HSE06 gives the Se 3d5/2 core level of 1T-HfSe2 in P-3m1 a binding energy from the valence band top of 52.60 eV. HSE06 gives the Ge 3d5/2 XPS peak of Ge₄Te₃Se in R3m, No. 160 a binding energy from the valence band top of 29.43 eV. HSE06 predicts that the N 1s core level of 3R beta-CuSCN in R3m has a binding energy from the valence band top of 397.62 eV. r2SCAN gives the Bi 4f XPS peak of Bi₁₂TiO₂₀ in I23, No. 197 (reference: bismuth, in space group 166) a binding energy from the valence band top of 157.09 eV, a binding energy shift of 0.09 eV, an initial state part of the shift of -1.12 eV and a screening part of the shift of 1.20 eV.